Simulation summary

OFR2 predicts that Au substituting for Ag (next to 6 Ag and 6 Al) in NiAg2Al5 (space group R3m) (1 in 8) (remark: doubtful: it includes the strain energy of another functional's geometry) has a substitution energy of -0.46 eV.
r²SCAN gives I_S (site 3 of 6) in HfTaSnS6 (space group P3m1) (1 in 24) (remark: doubtful: it includes the strain energy of another functional's geometry) a substitution energy of 1.02 eV.
r2SCAN+SOC predicts that Nb_Ti in ordered Hf0.5Ti0.5Zn (space group P4/mmm) (1 in 8) (remark: doubtful: it includes the strain energy of another functional's geometry) has a substitution energy of 0.57 eV.
sX-LDA predicts that Sc2Ga3AlN6 (space group Cmmm) has a calculated band gap of 1.40 eV.
MACE-MPA-0 (machine-learned potential) gives neutral Cu_Zr (site 2 of 2) in ZrCuGa (space group Imm2) (24-atom cell, from the pure elements) a formation energy of 1.85 eV.
HSEsol gives ordered Mg0.25Zn0.75S0.25Se0.75(11-20) surface (space group P3m1) (7.9 Å film) a calculated band gap of 3.33 eV.
HSE06 gives Pb_Li in LiNbO3-type LiUO3 (1 in 8) a calculated widest gap near the Fermi level of 2.674 eV, a calculated gap between filled and empty levels of 0.000 eV, a net spin moment of the cell of 9 μB and a largest spin moment on one atom of 1.336 μB.
HSE06 gives Ca3MgAg2(1 1 0) surface (space group P4/mmm) (10.3 Å film) a work function of 2.75 eV.
r2SCAN+SOC predicts that neutral V_Y (site 1 of 2) in Y8Sn5Bi (space group I-4) (28-atom cell) has a density of states within about 0.4 eV of the Fermi level of 0.347 states/eV per atom.
HSE06 predicts that a neutral Sb-on-In antisite (site 3 of 3) in In3Al5P6Sb2 (space group Cm) (48-atom cell) has a density of states within about 0.4 eV of the Fermi level of 0.051 states/eV per atom.
r²SCAN predicts that Cu substituting for As (8-fold site) in NbAs2 (space group C2/m) (1 in 24) has a lattice constant a of 9.374 Å, a lattice constant b of 3.436 Å, a lattice constant c of 7.796 Å, a mean distance from the doped site to its 8 nearest neighbours of 2.854 Å and a change in volume per atom of -0.211 %.
r2SCAN+D3(BJ) predicts that neutral In_Mg in MgInAl (space group I4mm) (27-atom cell, from the pure elements) (remark: doubtful: it includes the strain energy of another functional's geometry) has a formation energy of 0.22 eV.